{"formula": "Sr2O(CN2)", "sg": "R-3m", "xc": "BSE on r2SCAN", "linear dichroism of the C K edge [Mb]": 20.60, "depth of the C K edge's first peak under the conduction band by the Bethe-Salpeter equation [eV]": 3.1}
{"formula": "CCl2F2", "sg": "Fdd2", "xc": "BSE on r2SCAN", "linear dichroism of the C K edge [Mb]": 21.32, "depth of the C K edge's first peak under the conduction band by the Bethe-Salpeter equation [eV]": 5.2}
{"formula": "C6H2F4", "sg": "P21/c", "xc": "BSE on r2SCAN", "linear dichroism of the C K edge [Mb]": 14.80, "depth of the C K edge's first peak under the conduction band by the Bethe-Salpeter equation [eV]": 4.3}
{"formula": "CaAg2(CO3)2", "sg": "P-1", "xc": "BSE on r2SCAN", "linear dichroism of the C K edge [Mb]": 25.20, "depth of the C K edge's first peak under the conduction band by the Bethe-Salpeter equation [eV]": 2.7}
{"formula": "zabuyelite (Li2CO3)", "sg": "C2/c", "xc": "BSE on r2SCAN", "linear dichroism of the C K edge [Mb]": 26.90, "depth of the C K edge's first peak under the conduction band by the Bethe-Salpeter equation [eV]": 6.6}
{"formula": "LiC2O2", "sg": "C2/m", "xc": "BSE on r2SCAN", "linear dichroism of the C K edge [Mb]": 17.00, "depth of the C K edge's first peak under the conduction band by the Bethe-Salpeter equation [eV]": 4.5}
{"formula": "Ba2(CN2)Br2", "sg": "C2/m", "xc": "BSE on r2SCAN", "linear dichroism of the C K edge [Mb]": 19.10, "depth of the C K edge's first peak under the conduction band by the Bethe-Salpeter equation [eV]": 2.9}